Calculated properties

According to hybrid DFT (HSE06), the (010) surface plane of imiterite Ag2HgS2 (7.9 Å thick) has an EA of 4.2 eV.
According to DFT (PBEsol), the (0001) surface plane of hexagonal CeHg3 (P63/mmc, No. 194) (7.4 Å thick) has a nearest-neighbor distance averaged over all atoms of 3.126 Å, a film thickness measured between the outermost atomic centers of 4.999 Å and a smallest interatomic separation of 3.105 Å.
At the HISS+SOC level, the (010) surface of InBi (Pmmn) (14.1 Å film) (remark: doubtful: it includes the strain energy of another functional's geometry) shows a surface formation energy of 0.3 J m-2.
At the WC level, a sheet of VSn4Se10 (C2/m) (2 layers) (remark: doubtful: the cells may differ in a second way, such as a distortion that only some of them made, so their differences needn't come from the stated change) shows a vacuum work function of 5.4 eV.